Q: What does r2SCAN+rVV10 with HSE06 band edges give for a Nb substitutional on Zn in Mg1 Se2 Zn1 [P$\bar{4}$m2] (ordered phase of the alloy) (remark: such peaks were too low in GaN)?
A: The free-to-bound emission peak (radiative electron capture, initial q = +2) is 1.74 eV.

Task: estimate the PBE0-D3(BJ) on r2SCAN+rVV10 geometries result for the reaction Hf-N + H2 → Hf-H + H-N of one molecule with one Hf-N bond in glassy Hf$_2$Si$_2$O$_5$N$_2$ (at the bond with the lowest TS energy found) (remark: barely checked against measurements; a learned potential made the glass; probably about 0.2 eV too low, to judge by coupled cluster on molecules; the search is unsure in glasses with a metal; not counting bonds whose product is barely a minimum; the attacked bond doesn't fully break).
Answer: activation energy relative to the molecule's lowest-energy state next to the bond 0.42 eV

Task: estimate the r2SCAN+rVV10//rev-vdW-DF2 result for the reaction (Cp)* → cyclo[CCHCHCHCH]* + H* on Mo/N-terminated β-Mo2N(001) (remark: not checked against measurements).
Answer: energy change of the surface reaction, each species adsorbed on its own -0.19 eV

Task: estimate the B2GP-PLYP-D3(BJ)//ωB97X-D3(BJ) result for the gas-phase dissociative electron attachment e⁻ + CrCp(CO)2(NO) → CrCp(CO)(NO)⁻ + CO (remark: not checked against measurements; the double hybrid and the other functionals disagree).
Answer: E$_{th}$ (thermochemical, 0 K) 3.05 eV

Task: estimate the r2SCAN+rVV10 result for rocksalt-structured AlN with 16.7% of its cation sites taken by Li and 16.7% by P (zero stress, one Al$_{32}$Li$_8$P$_8$N$_{48}$ special quasirandom structure (SQS)).
Answer: ECN(Al) 5.5, average first-shell bond length of Al 2.006 Å, ECN(P) 4.2, average first-shell bond length of P 1.705 Å, ECN(Li) 5.3 and average first-shell bond length of Li 2.116 Å

Task: estimate the rev-vdW-DF2 result for SiH3CH3 adsorbed on Ni-terminated δ-Ni2Si(100) (axes b < a < c) precovered with 5.7 CO per nm² (1.05 nm² cell) (remark: this method missed its lab check on clean surfaces; the layer rearranges into a higher form than its reference, and a lower one may exist; it may split as it lands).
Answer: change in adsorbate binding energy from the clean surface (positive = weakened, negative = strengthened) 0.41 eV

Q: What does G₀W₀@r2SCAN + r2SCAN relaxation energies give for interstitial Ti in InAlP2 [P-4m2] (remark: a lower state may be missing; less sure for a partly filled d or f shell; a charge may not be stable; an unsure finite-size correction; not converged with the cell's size; not checked against measurements)?
A: The transition level (4+/3+) above E$_v$ is 0.26 eV.

Q: What does rev-vdW-DF2 give for CH2OH adsorbed on Ir(211) precovered with 1.6 acac per nm² (1.82 nm² cell, acac: acetylacetonate) (remark: the layer has a lower arrangement that the search missed; the search may have missed a lower arrangement of the layer)?
A: The closest C(ads)–Ir(surf) contact is 2.06 Å, the closest O(ads)–Ir(surf) contact is 2.25 Å, the C–H bond distance in the adsorbate is 1.10 Å, the C–O bond distance in the adsorbate is 1.47 Å and the O–H bond distance in the adsorbate is 0.99 Å.

Q: What does ωB97M-V/SMD//B3LYP-D4 with no outer waters give for the aqueous conversion of [Fe(C2H4NO2)2(H2O)2] (octahedral, quintet, ligand bound by 2 amine N and 2 carboxyl O) to [Fe(C2H4NO2)2(H2O)] (trigonal bipyramidal, quintet, ligand bound by 2 amine N and 2 carboxyl O) (balanced by liquid water; ligand, in any protonation state: glycinate) (remark: not checked against measurements)?
A: The standard-state Gibbs free energy change (25 °C) is 3.4 kJ/mol.

Q: What does HSE06 ΔSCF give for an O atom (bonded to 1 Ga at 1.84 Å, 1 Zn at 2.04 Å and 1 In at 2.16 Å; 2.7 Å from the defect's centre; 1.7 Å into the amorphous InGaZnO4 from the interface) at an O vacancy (charge 0; 3.9 Å into the amorphous InGaZnO4 from the interface) in a stack of amorphous Al$_2$O$_3$ film on amorphous InGaZnO$_4$ (remark: atoms' shifts narrowly missed their lab check; one small model of the interface; includes a wider rearrangement of the stack)?
A: The ΔBE (O 1s, same atom, with defect minus without) is -0.05 eV.

Q: What does transition-state theory on HSE06-D3(BJ)//r2SCAN+rVV10 give for the reaction Cl* + H* → HCl(g) (recombinative desorption) at two bonded surface atoms (Ga-Cl and Sb-H) on otherwise clean GaSb(110) surface (surface supercell of 1.58 nm²) (remark: r2SCAN+rVV10 missed its lab check on barriers)?
A: The log10[k(400 °C)/s⁻¹] is 3.4, the log10[k(550 °C)/s⁻¹] is 5.2 and the log10[k(700 °C)/s⁻¹] is 6.4.

Task: estimate the r2SCAN with HSE06 band edges result for an Ir substitutional on W in O3 W1 [P2$_1$/c] (remark: such peaks were too low in GaN).
Answer: free-to-bound emission peak (radiative hole capture, initial q = -1) 1.20 eV

Q: What does PBEsol give for the band of the symmetric Mo-Si stretch of SiH bonded to four Mo (one mode per cell) at the reacting site after the step SiH3* → SiH2* + H* (earlier: SiH4 dissociates at its bond to H) on clean Mo(110) (simulation cell of 1.1 nm²) (remark: not checked against measurements; the product may have lower forms)?
A: The integrated IR absorption intensity per cell, polarised along the surface normal is 1.4 km/mol.

Q: What does ωB97M-V//r2SCAN+rVV10 give for the reaction Zn* + 2 F* + 2 CH3COOH(g) → Zn vacancy + Zn(CH3COO)2(g) + 2 HF(g) at a top Zn atom (originally bonded to 5 F) on ZnF2(110) (1.65 nm² cell) (remark: r2SCAN+rVV10 missed its lab check on which materials etch)?
A: The overall energy of reaction per atom etched is 3.30 eV.

Q: What does HSE06 give for a Zr substitutional on Al in Al3 As4 In1 [P$\bar{4}$3m] (ordered alloy, chemical potentials referenced to the elemental phases) (remark: a hybrid suits this metal reservoir poorly; not checked against measurements)?
A: The E$_{form}$ (E$_F$ at midgap) is 0.75 eV, the thermodynamically stable charge state at E$_F$ = E$_{VBM}$ + E$_g$/2 is 1 e, the formation energy at the VBM for charge state +1 is -0.33 eV and the formation energy at the VBM for charge state 0 is 1.01 eV.

Q: What does r2SCAN+rVV10 give for the reaction O-H* + In(acac)3 → O-In(acac)2* + Hacac (first ligand exchange) on hydroxylated α-Al$_2$O$_3$(0001), with 15.3 bridging OH per nm² (simulation cell of area 1.37 nm²) (remark: crowded by its periodic images)?
A: The μ$_z$(TS) − μ$_z$(initial surface) per cell with z pointing out of the surface is 0.13 e Å, the Hirshfeld charge on the reacting H atom in the transition state is 0.11 e and the Hirshfeld charge on the reacting In atom in the transition state is 0.69 e.